DFT results

a free-standing (110) slab of tetragonal (P42/nmc) ZrO₂ with 6 cation layers (indexed on a 3.6 × 3.6 × 5.2 Å cell, with 1 HF taken up on each face per 26 Å² cell) was studied in r2SCAN+rVV10 (remark: not checked against measurements; it may have no barrier to the lower form; only metastable), where its effective co-ordination number of cation layer 1, counting inwards from each face and averaging the two equals 6.1, its effective co-ordination number of cation layer 2, counting inwards from each face and averaging the two equals 6.9 and its effective co-ordination number of cation layer 3, counting inwards from each face and averaging the two equals 6.5. a freestanding Hf₀.₅Zr₀.₅O₂ membrane with (1̄11) faces and 5 cation layers, derived from the monoclinic P21/c polymorph (Hf and Zr in alternate planes, with 3 NH3 taken up on each face per 44 Å² cell) was studied in r2SCAN+rVV10 (remark: not checked against measurements; sensitive to the arrangement of H), where its effective coordination number in cation layer 1, counted from the surface with the higher vacuum level equals 6.7, its effective coordination number in cation layer 2, counted from the surface with the higher vacuum level equals 6.8, its effective coordination number in cation layer 3, counted from the surface with the higher vacuum level equals 6.7, its effective coordination number in cation layer 4, counted from the surface with the higher vacuum level equals 6.8 and its effective coordination number in cation layer 5, counted from the surface with the higher vacuum level equals 6.7. Within r2SCAN+rVV10, a free-standing (011) slab of polar orthorhombic (Pca21) HfO₂ with 8 cation layers (polar axis c, with 1 × (NH2⁻ added on the positive face and H⁺ added on the negative face) per 37 Å² cell) (remark: not checked against measurements) is found to have a layer-resolved ECoN, cation layer 1 from the positive (P+) polar surface of 5.6, a layer-resolved ECoN, cation layer 2 from the positive (P+) polar surface of 6.5, a layer-resolved ECoN, cation layer 3 from the positive (P+) polar surface of 6.8, a layer-resolved ECoN, cation layer 4 from the positive (P+) polar surface of 6.7, a layer-resolved ECoN, cation layer 5 from the positive (P+) polar surface of 6.8 and a layer-resolved ECoN, cation layer 6 from the positive (P+) polar surface of 6.7.